DFT results

crystal, symmetry, system, method, remark, result
F-covered AlN(0001) (3 F per 4 topmost Al), -, "surface Al atom (bonded to 3 N, and to O of the adsorbate; 1.7 Å below the adsorbate-free surface's top heavy atom) beside intact adsorbed EtOH, adsorbed at a surface density of 1.00 × 10¹⁴ per cm²", r2SCAN ΔSCF on r2SCAN+rVV10 geometries, "its lab check passed, but had no case like this; the slab has an unscreened polarization field; a bond of the surface opens", "Al 2p3/2 XPS shift due to final-state effects, measured from the substrate's own peak 0.25 eV"
InAl3P4, "P-43m, no. 215", "indium-site lanthanum (LaIn), ordered phase of the alloy, optimal growth conditions for incorporation, chemical potentials of -2.87 eV (La) and 0 eV (In) relative to their elemental references", r2SCAN with HSE06 band edges, not checked against measurements, formation energy E_f of the defect with charge +1 for a Fermi level at the top of the valence band 2.44 eV; formation energy E_f of the defect with charge 0 for a Fermi level at the top of the valence band 2.64 eV; E_form (E_F at midgap) 2.64 eV